Simulation summary

[r²SCAN] Y4Hf3ZrPb4 (C2/m), in the Y4Hf3ZrSb4 lattice: DOS within ~0.4 eV of E_F = 1.040 states/eV per atom
[SOGGA] V3Mo3Al2C4 (P-3m1), in the Ta3Mo3Al2C4 lattice: DOS within ~0.4 eV of E_F = 0.741 states/eV per atom
[GAM] La2Ni2ON3 (Fmmm): DOS within ~0.4 eV of E_F = 0.863 states/eV per atom
[HSEsol] LaAgMg5 (P4/mmm): DOS within ~0.4 eV of E_F = 0.643 states/eV per atom, maximum zone-centre phonon frequency ω_max of the modelled cell = 228.3 cm-1